PBEsol predicts that tetragonal VHfO₄ in P4̄2₁m, tetragonal (spins ferromagnetic) has a total magnetic moment per atom of 0.17 Bohr magnetons per atom.
r2SCAN gives orthorhombic NiTl₂Si₂O₆ in Fdd2, orthorhombic a total magnetic moment per atom of 0.18 Bohr magnetons per atom.
TPSS predicts that orthorhombic Cr₂PAs in Pmn2₁, orthorhombic (+3% uniaxial strain along [010]) has a total magnetic moment per atom of 0.50 Bohr magnetons per atom.
WC gives rhombohedral FeMnOS in R3m, rhombohedral a total magnetic moment per atom of 1.76 Bohr magnetons per atom.
r2SCAN gives monoclinic Ni₂CuO₃ in C2/m, monoclinic a total magnetic moment per atom of 0.06 Bohr magnetons per atom.
HSE06 gives CdMnSSe in P3m1 (spins alternating (10-10) planes) a total magnetic moment per atom of 0.00 Bohr magnetons per atom.
PBE gives trigonal Li₂MnF₆ (lithium hexafluoromanganate(IV)) in P3̄1c, trigonal a total magnetic moment per atom of 0.33 Bohr magnetons per atom.
PBE gives trigonal MoTiN₂ in P3m1, trigonal (-2% biaxial strain in the (0001) plane) a total magnetic moment per atom of 0.03 Bohr magnetons per atom.
LDA predicts that tetragonal CrN (chromium nitride) in I4/mmm, tetragonal (+1.2% biaxial strain in the (001) plane) has a total magnetic moment per atom of 0.00 Bohr magnetons per atom.
PBE gives hexagonal Co₄GeTi in P6̄m2, hexagonal a total magnetic moment per atom of 0.16 Bohr magnetons per atom.
revPBE predicts that fcc nickel has a total magnetic moment per atom of 0.60 Bohr magnetons per atom. When it is measured, the saturation moment per atom is 0.6 μB (bulk).
LDA gives cubic NiVSi in F4̄3m, cubic a total magnetic moment per atom of 0.25 Bohr magnetons per atom.
PBE predicts that cubic ZnCoRuSi in F4̄3m, cubic (at 6 GPa) has a total magnetic moment per atom of 0.40 Bohr magnetons per atom.
r2SCAN gives Ba2NiGe2O7 in P21212 a total magnetic moment per atom of 0.17 Bohr magnetons per atom.
PBEsol gives orthorhombic Cr₄FeMgO₈ in Imm2, orthorhombic (-0.75% uniaxial strain along [100]) a total magnetic moment per atom of 0.29 Bohr magnetons per atom.
WC gives orthorhombic Ni₃Co₃Fe₂ in Pmmm, orthorhombic a total magnetic moment per atom of 1.51 Bohr magnetons per atom.
PBEsol gives monoclinic VTiO₄ in P2₁/m, monoclinic a total magnetic moment per atom of 0.17 Bohr magnetons per atom.
PBE gives tetragonal CuNi₃ in I4/mmm, tetragonal a total magnetic moment per atom of 0.39 Bohr magnetons per atom.
PBEsol predicts that cubic Ni₂TiO₄ (nickel orthotitanate) in Fd3̄m, cubic has a total magnetic moment per atom of 0.57 Bohr magnetons per atom.
PBEsol predicts that tetragonal VSnGe₂ in P4̄m2, tetragonal has a total magnetic moment per atom of 0.22 Bohr magnetons per atom.
PBE gives MoReTe4 in P-6m2 (at 1 GPa) (remark: doubtful) a total magnetic moment per atom of 0.10 Bohr magnetons per atom.
PBEsol predicts that CdCrSe2 in R3m (+2% uniaxial strain along [11-20], other dimensions held) has a total magnetic moment per atom of 1.00 Bohr magnetons per atom.
PBEsol0 predicts that orthorhombic NaCoO₂ (sodium cobalt oxide) in Pmmn, orthorhombic (+2% uniaxial strain along [001]) has a total magnetic moment per atom of 0.50 Bohr magnetons per atom.
optB86b-vdW+U predicts that tetragonal CrAsO₄ (chromium arsenate) in I4̄, tetragonal (on the lattice of AlAsO4) has a total magnetic moment per atom of 0.50 Bohr magnetons per atom.
revTPSS gives rhombohedral NiRh in R3̄m, rhombohedral a total magnetic moment per atom of 0.59 Bohr magnetons per atom.
WC predicts that VCuI2F in C2/m (at 3 GPa) has a total magnetic moment per atom of 0.00 Bohr magnetons per atom.
PBE predicts that rhombohedral FeTi₃Si₄ in R3, rhombohedral has a total magnetic moment per atom of 0.09 Bohr magnetons per atom.
r2SCAN gives NaLiMn2O3 in P212121 a total magnetic moment per atom of 0.00 Bohr magnetons per atom.
LDA predicts that trigonal Zn₅MnO₆ in P3m1, trigonal has a total magnetic moment per atom of 0.41 Bohr magnetons per atom.
PBE gives hexagonal Co₁₂Zr₂P₇ in P6̄, hexagonal a total magnetic moment per atom of 0.25 Bohr magnetons per atom.
PBEsol predicts that CaCu5-type Co₅La has a total magnetic moment per atom of 1.14 Bohr magnetons per atom. As measured, it has a saturation moment per atom of 1.18 μB (CaCu5 type, 4.2 K).
PBE predicts that orthorhombic VTiHf₂O₈ in Cmm2, orthorhombic has a total magnetic moment per atom of 0.08 Bohr magnetons per atom.